First-principles data

With DFT (PBEsol), we obtain for a neutral selenium-on-sulfur antisite defect (site 1 of 3) in a sheet of ordered SnS1.5Se0.5 (vs. pure elements, 36 atoms/cell) a formation energy of 0.17 eV.